Calculated properties

According to r2SCAN meta-GGA, a Zn atom (bonded to 4 O; 2.36 Å from the defect) (the higher in coupling of 2 such) at an O vacancy holding two H (charge +2; as one H on metal and a hydroxyl; the missing O was bonded to 3 In; nearest metals In at 2.0 Å, In at 2.1 Å, In at 2.3 Å, Zn at 3.4 Å and In at 3.6 Å) in amorphous In-Zn oxide (In:Zn = 5:1) (remark: such values missed their lab check; a learned potential made the glass) has a C_Q (e²qQ/h) of ⁶⁷Zn of 17.1 MHz and a quadrupolar asymmetry of 0.65. According to LAK on r2SCAN geometries, GaSb (F-43m) with Be replacing 1.56% of the Ga atoms (2.7×10²⁰ cm⁻³) (periodic dopant array, charge state q = 0, cell fixed to the undoped r2SCAN+rVV10 lattice, no SOC) (remark: the same calculation in HSE06 missed its lab check) has a ΔEBM (pristine host, rigid-band model, equal hole density) of 0.319 eV, an optical mass m_opt of the pristine host in the rigid-band approximation (RBA) at equivalent hole doping of 0.310 m_0 and an unscreened plasma energy of the undoped host in the rigid-band approximation at the same hole concentration of 1.10 eV. According to r2SCAN+rVV10//rev-vdW-DF2, the reaction RuF* → Ru* + F* on Ru/Si-terminated CsCl-type RuSi(110) precovered with 14.4 Ru per nm² (0.97 nm² surface supercell) (remark: this method puts whole depositions too far uphill; the surface itself rearranges; the program warned about an electronic state) has a reaction energy for separately adsorbed reactants and products of -0.23 eV. According to HSE06 on r2SCAN+rVV10 geometries, barium and tantalum co-doped Hf0.5Zr0.5O2, antipolar orthorhombic phase (Pbca), at 6.25% and 12.5% of cation sites, respectively (cell and ions relaxed to zero stress, single Hf13Zr13Ta4Ba2O64 SQS cell) (remark: not checked against measurements) has an energy of the highest filled state with respect to the polar Pca2_1 phase's, with the anions as the alignment reference of 0.04 eV and a conduction band edge relative to that of the polar Pca21 phase, with levels aligned at the anions of -0.10 eV. According to rev-vdW-DF2, P(CH3)3 adsorbed on Al/Cu-terminated η2-CuAl(001) (axes b < c < a) has a ΔZPE_ads of 0.04 eV, a net Bader charge of the adsorbate of -0.10 e, a work function change upon adsorption at one adsorbate per 1.23 nm² of -0.97 eV and an upper end of the adsorbate's harmonic vibrational spectrum of 3029 1/cm. At the r2SCAN+rVV10//rev-vdW-DF2 level, the reaction Al(CH3)2Cl* → Al(CH3)Cl* + CH3* on Al/Ni-terminated NiAl(110) precovered with 2.4 dmap per nm² (1.64 nm² cell, dmap: 1-dimethylamino-2-propoxide) (remark: the same calculation in rev-vdW-DF2 missed its lab check on clean surfaces' barriers; the layer has a lower arrangement that the search missed; the barrier may be too high, as the path starts above the reactants' lowest state; the layer rearranges into a higher form than its reference, and a lower one may exist) shows an Ea from the adsorbed reactant of 0.26 eV. At the LAK ΔSCF on r2SCAN geometries level, a Zn atom (neighbours O at 1.93, 1.97, 2.02 and 2.09 Å; nearest metal Zn at 2.65 Å) in amorphous In-Zn-O with In:Zn = 1:2 (defect-free, melt-quenched sample 3) (remark: not checked against measurements; a learned potential made the glass) shows an EB(Zn 2p) − ⟨EB(Zn 2p, defect-free film)⟩ of 0.14 eV. According to B2GP-PLYP-D3(BJ)//ωB97X-D3(BJ), the gas-phase dissociative ionization e⁻ + Zn(SMe) → Zn + SMe⁺ (rearranged) + 2 e⁻ (remark: not checked against measurements) has a minimum energy thermochemically required for the reaction at 0 K of 8.84 eV. According to RPBE//rev-vdW-DF2, Ir(COD)(Cp)(ads) → Ir(cyclo[CCHCHCHCH])(COD)(ads) + H(ads) on Ir(100) (cod: 1,5-cyclooctadiene) has an Ea from the adsorbed reactant of 0.42 eV and an ETS relative to the gas-phase reactant of 0.35 eV. According to r2SCAN meta-GGA, an O atom (bonded to 1 In and 2 Ga; 3.37 Å from the defect) at interstitial H (charge +1; as a hydroxyl; nearest metals Ga at 2.4 Å, In at 2.6 Å, Ga at 2.7 Å, Ga at 2.7 Å and In at 3.2 Å) in amorphous mixed oxide of indium, gallium and zinc in the atomic proportions 3:2:1 (remark: not checked against measurements; a learned potential made the glass; without the cell's charged background, about 0.2 eV higher per unit of positive charge; with the core hole its sign may differ) has an O 1s XPS binding energy shift (initial-state approximation) referenced to the mean of all O sites in the defect-free film of 0.12 eV and an initial-state ΔBE(O 1s) vs. the same atom without the defect of 0.05 eV. According to r2SCAN on HSE06 geometries, substitutional Ba on the Zr site in monoclinic ZrO2 (No. 14) (charge -1, spin 1/2, about C1 symmetry, nucleus: Zr with 7 O at 2.05 to 2.23 Å, 2.19 Å from the atom with the most spin) (remark: this charge is never the stable one) has a CQ(⁹¹Zr) of 21.9 MHz and an integrated spin magnetization in the atom's Voronoi volume of -0.007 electrons. According to r2SCAN meta-GGA, a freestanding 3.05 nm (10-10) film of TaN (No. 187) (24-atomic-layer slab, asymmetrically terminated, topmost layer Ta, 300 K, J ∥ [0001]) (remark: not checked against measurements) has a ballistic conductance per unit width G/W of 7.09 G₀/nm, a specific ballistic conductance Gb/A of 0.180 ×10¹⁵ S/m², a Sharvin conductance per unit area relative to the bulk value of 7.63 and a conductivity ratio σ/σ_bulk assuming equal, constant relaxation times of 7.74.